Computed values

* β-zirconium monosilicide (Cmcm, #63), (001) surface, 13.2 Å thick: DFT (PBE) near-Fermi-level density of states (DOS, window half-width ≈ 0.2 eV) 0.366 states/eV per atom
* PtCu2 (P21/m, #11), (001) surface, 12.8 Å thick: DFT-LDA near-Fermi-level density of states (DOS, window half-width ≈ 0.2 eV) 0.460 states/eV per atom
* Ni3Al4 (C2/m, #12): DFT (PBEsol) near-Fermi-level density of states (DOS, window half-width ≈ 0.2 eV) 0.257 states/eV per atom
* W4Mo (C2/m, #12), (110) surface, 12.7 Å thick: r2SCAN meta-GGA near-Fermi-level density of states (DOS, window half-width ≈ 0.2 eV) 0.656 states/eV per atom
* W2Mo (P-3m1, #164), (10-10) surface, 11.5 Å thick: DFT (PBE) near-Fermi-level density of states (DOS, window half-width ≈ 0.2 eV) 0.660 states/eV per atom
* CoRu (P4/mmm), (110) surface, 7.2 Å film: DFT (PBEsol) near-Fermi-level density of states (DOS, window half-width ≈ 0.2 eV) 1.548 states/eV per atom, spin polarisation of the electronic states near the Fermi level -3.68 %
* L12 NbZn3: r2SCAN meta-GGA near-Fermi-level density of states (DOS, window half-width ≈ 0.2 eV) 0.337 states/eV per atom, Fermi-surface average of vF 5.612 10⁵ m/s
* MoGe (P6/mmm, #191): DFT-LDA near-Fermi-level density of states (DOS, window half-width ≈ 0.2 eV) 0.611 states/eV per atom
* TiTaNbC3 (I4mm, #107), (110) surface, 8.9 Å thick: DFT (PBEsol) near-Fermi-level density of states (DOS, window half-width ≈ 0.2 eV) 0.257 states/eV per atom
* HfTaB2 (P4/mmm), (110) surface, 4.7 Å film: r2SCAN+rVV10 near-Fermi-level density of states (DOS, window half-width ≈ 0.2 eV) 0.498 states/eV per atom
* ZrB12 (Fm-3m), (001) surface, 11.1 Å film: DFT-LDA near-Fermi-level density of states (DOS, window half-width ≈ 0.2 eV) 0.165 states/eV per atom
* tetragonal WSi2 (I4/mmm), (001) surface, 3.9 Å film: r2SCAN+SOC near-Fermi-level density of states (DOS, window half-width ≈ 0.2 eV) 0.902 states/eV per atom
* FeNiB2 (Pmn21, #31), (100) surface, 4.6 Å thick: DFT (PBE) (remark: doubtful) near-Fermi-level density of states (DOS, window half-width ≈ 0.2 eV) 0.517 states/eV per atom
* LaNiSi2 (Cmcm, #63), (001) surface, 8.2 Å thick: r2SCAN+rVV10 near-Fermi-level density of states (DOS, window half-width ≈ 0.2 eV) 0.551 states/eV per atom
* tetragonal germanium monoarsenide: AM05 near-Fermi-level density of states (DOS, window half-width ≈ 0.2 eV) 0.275 states/eV per atom, Fermi-surface average of vF 12.86 10⁵ m/s
* Ti2CuAl (Pmmm, #47), (110) surface, 9.2 Å thick: rev-vdW-DF2 near-Fermi-level density of states (DOS, window half-width ≈ 0.2 eV) 1.129 states/eV per atom